Calculated properties

According to PET-MAD-S 1.6 (machine-learned potential), IrAg2CuAl4 in P3m1, #156 (uniaxial strain ∥ [11-20]: -0.8%) has a strain energy per atom of 0.424 meV per atom and a uniaxial stress (tension positive) of -1.100 GPa. At the rigid-ion Morse (force field) level, Zr2SiGeO8 in I-4m2 (+2% biaxial strain in the (110) plane) shows a strain energy per atom of 8.878 meV per atom and a mean in-plane stress (negative in compression) of 6.088 GPa. At the MACE-MPA-0 (machine-learned potential) level, Ni2In3 in P-3m1, #164 (uniaxial strain ∥ [11-20]: -0.8%) shows a strain energy per atom of 0.391 meV per atom and a uniaxial stress (tension positive) of -0.857 GPa. At the LAK level, rutile HfO2 in P42/mnm, #136 ((001)-plane biaxial strain: +2%) shows a strain energy per atom of 10.80 meV per atom and a mean in-plane stress (negative in compression) of 7.456 GPa.